Computed values

formula, symmetry, case, functional, remark, result
"hydroxylated bixbyite In2O3(111), with 3.4 bridging OH per nm²", -, "etch step *In + *OH + HF(g) + HF(g) → *In-F + HF(g) + H2O(g) (HF turning OH into H2O, with a second HF as the proton's relay), 1.78 nm² cell", r2SCAN+rVV10, the saddle covers only a later part of the step; the saddle may be that of another motion, "O···In distance in the TS, longer of the two bonds that break 4.22 Å; lower limit of the transition-state imaginary vibrational frequency 249 cm^-1"
interstitial Ga atom in a-SiOₓ (x = 1.75), -, average of the lowest-energy sites of the cells, HSE06 on r2SCAN geometries, not checked against measurements; the glass is a bond-switching model, E(+/0) - E_VBM 3.63 eV
nickel trialuminide (NiAl₃), Pnma, "D0_11 (Fe3C-type), axes ordered c < a < b, relaxed shear in the (010)[001] system", r²SCAN, -, strain perpendicular to the slip plane at a shear strain of 1.4% 0.0 %; strain perpendicular to the slip plane at a shear strain of 3.5% 0.1 %; strain perpendicular to the slip plane at a shear strain of 7% 0.3 %; strain perpendicular to the slip plane at a shear strain of 10.5% 1.0 %; strain perpendicular to the slip plane at a shear strain of 14% 1.8 %; strain perpendicular to the slip plane at a shear strain of 15.8% 2.3 %
a-InZnO (In:Zn = 1:2), -, "O atom (bonded to 1 In and 3 Zn; 3.38 Å from the defect) at an O vacancy holding one H (charge +1; as H on metal; the missing O was bonded to 4 Zn; nearest metals Zn at 1.9 Å, Zn at 1.9 Å, Zn at 2.4 Å, Zn at 3.1 Å and Zn at 3.2 Å)", r²SCAN, "not checked against measurements; a learned potential made the glass; without the cell's charged background, about 0.2 eV higher per unit of positive charge; with the core hole its sign may differ", "ΔEB(O 1s, initial state) with respect to the pristine-film O average 0.33 eV; ΔEB(O 1s, initial state) with respect to the same site in the defect-free cell 0.07 eV"
the reaction AlI3* → AlI2* + I* on Al-terminated Al3Ti(110) precovered with 10.0 Cl per nm², -, 1.4 nm² cell, harmonic transition-state theory on r2SCAN+rVV10//rev-vdW-DF2, "the same calculation in rev-vdW-DF2 missed its lab check on clean surfaces' barriers; the layer has a lower arrangement that the search missed; the surface itself rearranges; may include the slab's own magnetism; may include a further rebuilding of the surface; may be too fast, as any rise to the separated fragments isn't counted", "log10 γ (reaction probability per gas-phase collision with the surface, no blocking by the layer, 300 °C) -9.3"
AlN (0001) face with adsorbed fluorine (F/top-layer Al atomic ratio = 0.75), -, "surface Al atom (bonded to 3 N and F; 1.8 Å below the adsorbate-free surface's top heavy atom) beside intact adsorbed pyridine, surface coverage 1.00 nm⁻²", r2SCAN on r2SCAN+rVV10 geometries, the slab has an unscreened polarization field; a bond of the surface opens, "ground-state Bader charge of Al 2.43 e; Q_Bader of Al (final state, incl. core-hole charge) 2.69 e"
wurtzite BeO containing 25 at.% zinc relative to total cations, -, "zero pressure, single Be₃₆Zn₁₂O₄₈ SQS realization, uniform (no nucleation or domain walls) switching through the layered hexagonal structure", LDA, -, spontaneous polarization Ps (half the switched charge along c) 114.2 μC/cm²
scandium trialuminide (Al₃Sc), Pm-3m, "random substitution of aluminum by palladium, concentration 16% on the aluminum sublattice, 12.0 per 100 sites overall, frozen ions, orientationally averaged", r2SCAN + Kubo-Greenwood on PBEsol geometries, -, electrical resistivity in the T → 0 limit 94.8 micro-ohm cm; residual electrical resistivity normalized by defect concentration 7.9 μΩ cm per % of sites
"oxygen-modified germanium (100) (starting surface: clean, p(2×2) asymmetric dimers, amount added: 1.6 atoms/nm²)", -, "recoil ejection of GeO from the surface, GeO kicked as a unit along the outward surface normal, shared ligands included, bound by 3 Ge-Ge, 1 Ge-O and 1 O-Ge bonds, Ge 0.82 Å below the topmost atom, 1.28 nm² supercell, T = 0 K, one 6.565 eV recoil trajectory", r2SCAN molecular dynamics, -, potential energy change ΔV at 14.96 fs along the trajectory 1.23 eV; potential energy change ΔV at 30.94 fs along the trajectory 2.43 eV; potential energy change ΔV at 51.82 fs along the trajectory 2.59 eV; potential energy change ΔV at 75.73 fs along the trajectory 3.09 eV; potential energy change ΔV at 101.35 fs along the trajectory 4.23 eV; potential energy change ΔV at 135.63 fs along the trajectory 5.31 eV
one H atom on free-standing monolayer h-BN with a four-atom hole (one N and its three neighbours) whose 6 rim atoms each carry one H, -, at the penetration transition state, r2SCAN+rVV10, changing places with one of the sheet's atoms may be far easier, "distance from the centre plane of the sheet 0.00 Å; q_Bader(H) 0.00 e; atomic magnetic moment of H, integrated over the PAW sphere 0.37 Bohr magnetons; shortest distance from the guest H to the sheet's H 1.89 Å; maximum atomic displacement Δr_max within the membrane 0.06 Å; distortion energy of the sheet 0.01 eV"
gas-phase reaction between NiCl₂ and SiF₂ yielding the insertion product Ni(SiClF₂)Cl, -, -, ωB97X-D3(BJ), -, reacting Ni-Cl bond length in reactant 1 2.07 Å; Ni–Cl Mayer bond order in the first reactant (reacting bond) 1.15; q_Hirshfeld(Ni) in the first reactant 0.41 e
a-In–Ga–Zn–O with cation ratio In:Ga:Zn = 4:2:3, -, "O atom (neighbours Ga at 1.83 Å (which has 4 O), Zn at 2.00 Å (4 O), In at 2.11 Å (5 O); 2.72 Å from the defect) at an O vacancy (charge 0; the missing O was bonded to 2 In and 2 Zn; nearest metals Zn at 1.8 Å, In at 1.9 Å, Zn at 2.1 Å, In at 2.4 Å and Ga at 3.4 Å)", r2SCAN ΔSCF, not checked against measurements; a learned potential made the glass, ΔEB(O 1s) with respect to the pristine-film O average -0.34 eV